compound & symmetry & system & functional & calculated widest DOS gap near the Fermi level EF [eV] & calculated gap between the highest occupied and lowest unoccupied levels [eV] \\
\hline
Cu₂HgS₂Se₂Si & Fmm2, #42 & substitutional In on the Si site (In_Si), sublattice concentration 1/4 & HSE & 1.164 & 0.000 \\